Computed values

[HSE06] magnesium zirconium nitride MgZr3N (Pmmm, orthorhombic): DOS near E_F (about ±0.4 eV) = 0.428 states/eV per atom
[PBEsol] hafnium nickel germanide Hf3NiGe2 (Pnma, orthorhombic): DOS near E_F (about ±0.4 eV) = 0.587 states/eV per atom
[SevenNet-l3i5 (machine-learned potential)] (111) L12 GeNi3 surface (Pm-3m, cubic), slab thickness = 10.2 Å: surface energy σ = 1.48 J m⁻²
[HSE06] Mo-Ru-Co compound MoRu4Co (P-6m2, hexagonal), (11-20) surface, slab thickness = 8.1 Å: DOS near E_F (about ±0.2 eV) = 0.664 states/eV per atom, spin polarization near the Fermi level = -0.53 %, largest local spin magnetic moment μ_spin = 2.235 μB
[r2SCAN+D3(BJ)-ATM] Mo2C (dimolybdenum carbide) (Pnnm, orthorhombic), (110) surface, slab thickness = 10.4 Å: E_vac − E_F = 3.90 eV; vs experimental value: Mo2C (phase not stated): work function 4.74 eV
[r2SCAN] Ba4Co2Cu4O4SSe3 (Amm2, orthorhombic): largest local spin magnetic moment μ_spin = 2.490 μB
[r2SCAN] copper germanide Cu5Ge (R32, rhombohedral), neutral N interstitial (N_i), calculated in a cell of 24 atoms: DOS near E_F (about ±0.4 eV) = 0.273 states/eV per atom
[r2SCAN] CrPt5 (P4/mmm): ΔE_f = -0.14 eV atom⁻¹
[DD-r2SCANH] indium vanadate-I, Au dopant on an In site (Au_In) (site 1 of 2), 1 out of 4: theoretical largest gap near E_F = 3.382 eV, theoretical HOMO-LUMO gap = 3.382 eV, total magnetic moment per cell = 2 μB, largest local spin magnetic moment μ_spin = 1.038 μB
[rVV10] WC-type molybdenum monocarbide, Ca dopant on a Mo site (Ca_Mo), 1 out of 18: DOS near E_F (about ±0.4 eV) = 0.382 states/eV per atom
[HSE06] Cu2SiSSe2 (Cmc21), (100) surface, 5.7 Å film: electron affinity = 3.40 eV
[r2SCAN+SOC] AuAl (Pnma), Zn substituting for Al, 25% Zn: DOS near E_F (about ±0.4 eV) = 0.211 states/eV per atom
[r2SCAN] potassium silver gold telluride K2AgAuTe2 (P-6m2, hexagonal), (11-20) surface, slab thickness = 4.7 Å: electron affinity = 2.02 eV
[rVV10] TiPdTe4 (P-3m1), Zr substituting for Ti, 1 in 4: DOS near E_F (about ±0.4 eV) = 0.659 states/eV per atom
[PBEsol] Rh-Pt-Ga compound RhPt2Ga2 (P-3m1, trigonal), neutral Rh on the Ga site (Rh_Ga), 45 atoms per supercell, pure elements as reference: formation energy E_f = 3.07 eV
[r2SCAN] potassium sodium copper telluride KNaCu2Te2 (P-3m1, trigonal), (11-20) surface, slab thickness = 4.4 Å: electron affinity = 1.86 eV